[PBE0-D3(BJ)] gas-phase reaction SnCl2(thf) → SnCl2 + THF, thf: tetrahydrofuran (remark: not checked against measurements): bond dissociation enthalpy at 298 K = 79.2 kJ/mol, reaction entropy at 298 K and 1 bar = 164 J/(mol K)
[rev-vdW-DF2] N(CH3)2 on Al3Sc(111) with mixed Al/Sc termination, surface cell area 1.16 nm² (remark: not checked against measurements; the surface itself rearranges; at best metastable in rev-vdW-DF2; may be far too high, as forms that rebuild the surface were set aside): mean formation energy per adsorbate (6.9 per nm², against CH4(g), NH3(g) and H2(g)) = 1.85 eV
[DFT-HSE06] freestanding 1T-HfSe2 monolayer with one Cl adatom (remark: such values missed their lab check): transition level above valence band (+1/-1) = 0.34 eV, transition level below conduction band (+1/-1) = 1.02 eV, transition level relative to the vacuum level (+1/-1) = -5.80 eV
[RPBE//rev-vdW-DF2] the reaction H2O* → OH* + H* on Rh(111) (remark: not checked against measurements): reaction energy (each species adsorbed separately) = 0.24 eV
[r2SCAN-D4/SMD//B3LYP-D4 with 12 explicit outer waters] aqueous acid–base equilibrium [WO(O2)2(H2O)2] ⇌ H⁺ + [WO(O2)2(OH)(H2O)]⁻, ligand, in any protonation state: peroxide (remark: the same calculation in ωB97M-V/SMD missed its lab check; the method's mean absolute error on like measurements is 2.6 log units): pKa at 25 °C = -0.2
[r2SCAN on PBEsol geometries] cubic Ir (iridium) (Fm-3m), B interstitial at the 1/2⟨110⟩ edge dislocation, Burgers vector b = 1/2⟨110⟩, ξ = ⟨112⟩, glide on (111), linear defect density of 1 per 9.4 Å (remark: this method missed its lab check in other metals): binding energy to the dislocation (positive if they attract) = 1.77 eV
[DFT-r2SCAN] amorphous In-Ga-Zn-O (In:Ga:Zn = 2:1:2), O atom (neighbours Ga at 1.80 Å (which has 4 O), Zn at 2.04 Å (5 O), In at 2.07 Å (6 O); 2.8 Å from the defect) at interstitial H (charge -1; as H on metal; nearest metals Zn at 1.7 Å, In at 1.8 Å, In at 2.4 Å, In at 3.1 Å and Zn at 3.6 Å) (remark: not checked against measurements; a learned potential made the glass; usually not the lowest form at this charge; without the cell's charged background, about 0.2 eV higher per unit of positive charge; with the core hole its sign may differ): initial-state O 1s binding-energy shift (relative to its element's mean in the defect-free film) = -0.95 eV, initial-state O 1s binding-energy shift (relative to the same atom without the defect) = -0.44 eV
[RPBE//r2SCAN+rVV10] bare Pt(111), reaction Hf(MeCp)2Me2 → C14H19Hf* + H* (by C-H scission; Hf(MeCp)2Me2 = dimethylbis(methylcyclopentadienyl)hafnium), 1.07 nm² cell (remark: r2SCAN+rVV10 missed its lab check on barriers; a lower path may exist; a lower, reacted state exists; its electronic state is in doubt): activation barrier (from the adsorbed state) = 0.68 eV
[ωB97M-V//r2SCAN+rVV10] non-crystalline SiO2 with 4.1 surface OH groups per square nanometer, reaction C4H12NSi* + NH3 → C4H14N2Si + H* at a full inhibitor layer of bis(dimethylamino)dimethylsilane (bound by SiMe2(NMe2)2 + H* → SiC4H12N* + C2H7N; 2.1 per nm²), 1.45 nm² supercell (remark: r2SCAN+rVV10 missed its lab check on layers' densities and losses; one patch of a glass that a learned potential made; the slab has a lower form): activation barrier (from the adsorbed state) = 1.14 eV, transition-state energy (relative to the separated reactants) = 0.83 eV, reaction energy (from the separated reactants to the adsorbed products) = 0.27 eV, reaction energy (from the separated reactants to the separated products) = 1.30 eV, desorption energy of the gaseous product = 1.03 eV
[ωB97M-V/SMD//B3LYP-D4 with no outer waters] aqueous conversion of [Ti(NH3)(H2O)5]³⁺ (octahedral, doublet) to [Ti(NH3)(H2O)6]³⁺ (pentagonal bipyramidal, doublet), balanced with H2O(l) (remark: not checked against measurements): standard Gibbs energy change at 25 °C = 24.0 kJ/mol
[PBEsol on r2SCAN+rVV10 geometries] a free-standing (110) film of 8 cation layers cut from polar orthorhombic (Pca21) Hf0.5Zr0.5O2, polar axis c, Hf and Zr in alternate planes, with 1 H2O taken up on each face per 37 Å² cell (remark: not checked against measurements; sensitive to the arrangement of H): magnitude of the difference between its faces' vacuum levels = 0.00 eV
[r2SCAN with a full core hole] low-density amorphous InGaZnO4 (5.53 g/cm³), O atom (neighbours Ga at 1.87 Å (which has 4 O), Ga at 2.04 Å (4 O), In at 2.16 Å (4 O); 1.81 Å from the defect) at an O vacancy (charge +2; the missing O was bonded to 3 In and 1 Ga; nearest metals Ga at 2.1 Å, In at 2.3 Å, In at 2.6 Å, In at 2.6 Å and Ga at 3.3 Å), smeared by 1 eV, energy axis anchored to the peak position measured for ZnO (remark: such values missed their lab check; a learned potential made the glass; includes a lasting rearrangement of the glass): onset of the O K-edge absorption (where the cross-section reaches 0.25 Mb) = 531.91 eV, centroid of the O K-edge absorption (over 528 to 548 eV) = 538.27 eV, peak energy of the O K-edge absorption (1st of 3 peaks) = 533.1 eV, peak energy of the O K-edge absorption (2nd of 3 peaks) = 537.6 eV, peak energy of the O K-edge absorption (3rd of 3 peaks) = 543.1 eV
[LAK on r2SCAN geometries] amorphous In-Ga-Zn-O (In:Ga:Zn = 2:1:1), metal atom (of those within 4 Å) whose 1s level changes most at interstitial H (charge +1) (remark: such values missed their lab check; a learned potential made the glass): size of the quadrupole coupling C_Q of ⁷¹Ga (mean over 4 sites where that is Ga) = 21.1 MHz, size of the quadrupole coupling C_Q of ⁷¹Ga (lowest of 4 sites where that is Ga) = 16.2 MHz, size of the quadrupole coupling C_Q of ⁷¹Ga (highest of 4 sites where that is Ga) = 25.6 MHz, scatter (1σ) of the size of the quadrupole coupling C_Q of ⁷¹Ga (over 4 sites where that is Ga) = 3.9 MHz
[LAK on r2SCAN geometries] amorphous oxide of In and Ga in the atomic ratio 1:2, Ga atom (bonded to 4 O at 1.85 to 1.86 Å), melt-quench model no. 1, without defects (remark: such values missed their lab check; a learned potential made the glass; the sign means little, as η is near 1): quadrupole coupling C_Q of ⁷¹Ga = -13.6 MHz
[RPBE//rev-vdW-DF2] Al(CH3)2I adsorbed on Al-terminated Al3Ta(110) (remark: the same calculation in rev-vdW-DF2 missed its lab check; some starts fell apart, so it may be short-lived): adsorption energy (negative if bound) = -0.67 eV, formation energy (against Al(s), CH4(g), HI(g) and H2(g)) = -0.32 eV
[DFT-HSE06] N_O in amorphous In-Ga-Zn-O (In:Ga:Zn = 2:1:3), O site, originally CN = 4 with r(Zn–O) = 1.98, 2.02 Å and r(In–O) = 2.07, 2.23 Å (remark: a learned potential made the glass; not checked against measurements, and a related check on crystals missed; a single hole may be bound too weakly; one site in one model): effective correlation energy U = -0.04 eV